Calculated properties

Si3N4-covered Si(001), Si atom (bonded to 3 N at 1.71 to 1.80 Å and 1 Si at 2.26 Å; 2.3 Å from the defect's centre; 3.6 Å into the amorphous Si3N4 from the interface) at an N vacancy (charge -1; 3.2 Å into the amorphous Si3N4 from the interface) in a stack / HSE06 ΔSCF (remark: atoms' shifts narrowly missed their lab check; one small model of the interface; the frozen core made Si's shifts 12% too large in test molecules; includes this model's interface dipole) / core-level Si 2p binding-energy shift (relative to the mean line inside the Si without the defect): 1.20 eV